Formula	Symmetry	lab value	Functional	Remark	Formation enthalpy [eV per atom]
ScAl6BN8	No. 156	-	HSE06	-	-1.32
HfPdNiAl	No. 187	-	RPA@r2SCAN	-	-0.69
Sr2AuP	No. 160	-	RPA@r2SCAN	-	-0.97
Cu2Fe2TeO6	No. 12	-	SOGGA	doubtful: it includes the strain energy of another functional's geometry	-0.75
Nb2Ge	No. 140	-	r2SCAN	-	-0.43
Sr3TiAl2O9	No. 164	-	GAM	-	-2.32
MoCoB2	No. 62	-	PBEsol	-	-0.45
Pd4PtNi5	C2/m	-	SevenNet-0 (machine-learned potential)	-	0.03
V6CoPd	No. 200	-	RPA@r2SCAN	-	-0.18
Y4Po3Te	No. 221	-	r2SCAN	-	-1.23
SrPbZnSb2	No. 36	-	LDA	doubtful: it includes the strain energy of another functional's geometry	-0.40
NbSi	No. 216	-	optB88-vdW	doubtful: it includes the strain energy of another functional's geometry	0.88
Ga7AlN4P4	No. 156	-	PBEsol	doubtful: it includes the strain energy of another functional's geometry	-0.34
YPdSi	No. 194	-	LDA	-	-1.00
MoTi2S4Se2	No. 164	-	PET-MAD-S 1.6 (machine-learned potential)	doubtful: it includes the strain energy of another functional's geometry	-1.17
K2TiWN4	No. 82	-	r2SCAN+SOC	-	-0.98
Ti4RuAl5	No. 123	-	r2SCAN	-	-0.49
Ga3Al3As4Sb2	P3m1	-	LDA	doubtful: it includes the strain energy of another functional's geometry	-0.25
BaSr2MgTe4	No. 10	-	PBEsol	-	-1.43
Sb3S2	No. 139	-	r2SCAN	doubtful: it includes the strain energy of another functional's geometry	0.23
trisilver phosphate (Ag3PO4)	No. 62	Ag3PO4 (P-43n): formation enthalpy -1.302 eV/atom (298 K)	r2SCAN	-	-1.22
YScAl4	No. 51	-	SevenNet-l3i5 (machine-learned potential)	-	-0.53
Nb3CoBi	P21/m	-	r2SCAN	-	0.06
InGa4P4Sb	No. 8	-	GAM	doubtful: it includes the strain energy of another functional's geometry	-0.21
SnSi6C3Ge4	No. 8	-	MS-B86bl	doubtful: it includes the strain energy of another functional's geometry	0.21
Sc4Sb3Se	Cmmm	-	PBEsol	-	-1.15
MgPb2SnS4	No. 12	-	LDA	doubtful: it includes the strain energy of another functional's geometry	-0.80
KBaSrO6At	F-43m	-	PBEsol	-	-1.67
Zr5S4Se6	No. 156	-	PET-OMat-S (machine-learned potential)	doubtful: it includes the strain energy of another functional's geometry	-1.43
Ba2HfSe4	No. 11	-	r2SCAN	-	-2.01
SrAu2GaAl	No. 119	-	r2SCAN	-	-0.66
La2As4O8BrCl	No. 139	-	MS0	doubtful: it includes the strain energy of another functional's geometry	-1.77